Computed values

A S–O defect pair (S_N–O_N) in c-boron nitride (charge +1, spin 1/2, about Cs symmetry) was studied in DD-PBE0 on HSE06 geometries (remark: this charge is never the stable one), where its net spin on all the B atoms equals 0.74 electrons, its net spin on all the N atoms equals 0.12 electrons, its net spin on all the O atoms equals 0.08 electrons and its net spin on all the S atoms equals 0.06 electrons.